1. InGaZnO₄ in the amorphous phase, Ga atom (bonded to 4 O at 1.80 to 1.88 Å) (the 3rd highest in coupling of 3 such), defect-free, quenched sample 3: r²SCAN with semicore states (remark: such values missed their lab check; a learned potential made the glass) ⁷¹Ga quadrupole coupling C_Q (eQV_zz/h) -13.9 MHz